Calculated properties

2H-molybdenum disulphide, C–Cl complex (CS–ClS), 2H polytype, at the measured lattice, charge -1, atom: Mo with 1 C at 1.99 Å, 4 S at 2.40 to 2.42 Å and 1 Cl at 2.56 Å, 2.0 Å from the defect by r2SCAN meta-GGA → ground-state Bader charge of Mo 1.33 e, defect-induced change in the Bader charge on molybdenum 0.07 e
bare Mo(110), surface Mo atom (bonded to H and 10 Mo, and to C of the adsorbate; 0.1 Å above the adsorbate-free surface's top heavy atom; one of 2 alike) beside reacted SiH2(NEt2)2 (split into C8H21N2Si (on Mo) and H (on Mo)), coverage 0.65 per nm² by r2SCAN on r2SCAN+rVV10 geometries (remark: other products may be lower) → Bader charge on Mo in the ground state 0.29 e, atoms-in-molecules (AIM) charge on Mo with the core vacancy present and its charge counted -0.16 e